When Al1 Be1 Cu1 Mg1 S4 in Pc, no. 7 is calculated with r2SCAN, without spin-orbit coupling, over all directions, the effective mass of electrons is 0.47 m_e. We ran HSE06 with spin-orbit coupling where it matters, over all directions on tin diselenide in Fd-3m, no. 227 (carriers: electrons) and found that its effective mass of electrons is 0.37 m_e. Measurements on SnSe2 (trigonal, P-3m1) find an electron mass of 0.4 m_e.